Computed values

In the lab, TiO2 (rutile, P42/mnm) shows a mean surface energy of 2.2 J/m² (calorimetry). When a rutile TiO2(110) slab (13.0 Å thick film) is calculated with MACE-MPA-0 (machine-learned potential), the surface energy is 0.28 J/m².
When a Rb2SnZn2Te4(010) slab (C2/m) (8.9 Å thick film) is calculated with r2SCAN+D3(BJ)+SOC (remark: doubtful: it includes the strain energy of another functional's geometry), the surface energy is 0.35 J/m².
We ran GGA-PBEsol on a Ca2Ag3In2(001) slab (C2/m) (6.5 Å thick film) and found that its surface energy is 0.94 J/m².
We ran GGA-PBEsol on a Ti3TaC2N2(11-20) slab (R-3m) (4.6 Å thick film) and found that its surface energy is 3.53 J/m².
When a SrMoNiP2(100) slab (I-4m2) (3.9 Å thick film) is calculated with HISS (remark: doubtful: it includes the strain energy of another functional's geometry), the surface energy is 1.07 J/m².
We ran GGA-PBEsol on an orthorhombic CaPbO3(100) slab (5.9 Å thick film) and found that its surface energy is 0.96 J/m².
We ran PBEsol+SOC on a PuNiC2(010) slab (Amm2) (4.5 Å thick film) and found that its surface energy is 2.22 J/m².
We ran r²SCAN on a MnFe2Ni2(0001) slab (R-3m) (8.0 Å thick film) and found that its surface energy is 2.39 J/m².
We ran HSE on an YCo2Ga2(100) slab (P4/nmm) (4.0 Å thick film) (remark: doubtful: it includes the strain energy of another functional's geometry) and found that its surface energy is 1.35 J/m².
We ran GGA-PBEsol on a TaPd2(001) slab (I4/mmm) (8.4 Å thick film) and found that its surface energy is 2.35 J/m².
We ran vdW-DF3-opt2 on the (100) surface of Ca3HfZr2N6 (C2/m) (14.1 Å film) (remark: doubtful: it includes the strain energy of another functional's geometry) and found that its surface energy is 1.20 J/m².
We ran r²SCAN on an ilmenite-type ZnGeO3(10-11) slab (R-3) (16.5 Å thick film) and found that its surface energy is 1.56 J/m².